Calculated properties

1. hexagonal close-packed elemental ruthenium, C interstitial (Cᵢ), in the lowest form on its migration path: DFT (r2SCAN) (remark: a rival form or path lies close; the same calculation in PBEsol missed its lab check) relaxation volume ΔV_rel 8.0 Å3
2. S replacing Al at the coincidence heterointerface of NiAl(110) and the Ta-terminated (0001) face of WC-prototype TaN, one solute atom per 1.51 nm², matched at 13:20 surface cells, rotated by 16.1°, TaN strained by 1.5% and -0.6%: DFT (PBEsol) (remark: not checked against measurements; an idealized interface, with no sites tried inside the TaN) E_seg,min (from a substitutional site in bulk NiAl, negative if bound) -1.88 eV
3. In-Ga-Zn oxide (amorphous, 3:1:2 metal atomic ratio), defect-free, quenched sample 3: r²SCAN ΔSCF (remark: such values missed their lab check; a learned potential made the glass) change in the mean O 1s − In 3d binding energy difference relative to crystalline In₂O₃ 0.07 eV, change in the site-averaged binding-energy spacing ΔEB(O 1s − Ga 2p) on going from crystalline β-Ga₂O₃ to the sample -0.39 eV, change in the mean O 1s − Zn 2p binding energy difference relative to crystalline ZnO -0.47 eV
4. dissociative ionization of gaseous TeCl(NCO) to TeCl⁺ + NCO + 2e⁻ by electron impact: CCSD(T)//ωB97X-D3(BJ) (remark: not checked against measurements) Eth (thermochemical, 0 K) 11.36 eV
5. Cu(Co) Σ11 (332)/[11̄0] symmetric tilt grain boundary, fcc Cu host with Co at the boundary, one solute atom per 1.20 nm²: DFT (PBEsol) (remark: only its sign in r2SCAN was checked against measurements) change in Griffith work of interfacial separation per solute atom (Rice-Wang, negative if embrittling), solute at the energetically preferred site on either fracture surface 0.04 eV
6. zincblende Si₀.₅Ge₀.₅ [F4̄3m, cubic], substitutional C on the Si site next to a missing Si atom (CSi–VSi), an ordered alloy, charge +1, spin 1/2, about Cs symmetry, nucleus: Ge with 1 C at 2.08 Å and 3 Si at 2.44 Å, 3.41 Å from the atom with the most spin: PBEsol on HSE06 geometries (remark: sensitive to the k-mesh; the isotropic part lacks core polarization) ⁷³Ge Fermi contact hyperfine interaction -5.33 MHz, b(⁷³Ge) (hyperfine tensor with A∥ = a + 2b) -1.07 MHz
7. bulk GaN (P63mc) in which beryllium occupies 6.25% of the gallium positions (impurity density 2.7×10²¹ cm⁻³), periodic array of neutral dopants, at the undoped r2SCAN lattice, no spin-orbit coupling: TASK on r²SCAN geometries (remark: the same calculation in HSE06 missed its lab check) calculated Eg(charged) − Eg(neutral) for the undoped host with as many holes in jellium 0.077 eV, optical band gap widening (undoped host, same hole concentration, jellium background) 0.566 eV, optical mass m_opt with the acceptors replaced by host atoms and jellium at the same hole count 1.40 m_0, unscreened plasma energy of the undoped host at the same hole concentration with a jellium background 1.64 eV
8. Sr3Au2 [R-3], r2SCAN structure: r²SCAN+SOC + Boltzmann transport with a constant relaxation time (remark: the same calculation in r2SCAN missed its lab check on Hall coefficients for a constant mean free path; the mean Hall coefficient's sign depends on the scattering that is assumed) ordinary Hall coefficient for B ∥ a and ωcτ ≪ 1 at 295 K (RH < 0 for electrons) -8.80 ×10⁻¹⁰ m³/C, RH (ordinary, B → 0, B ∥ c, T = 295 K, negative if electron-like) -11.1 ×10⁻¹⁰ m³/C, orientation-averaged normal Hall coefficient at 295 K (low field, negative for n-type conduction) -9.56 ×10⁻¹⁰ m³/C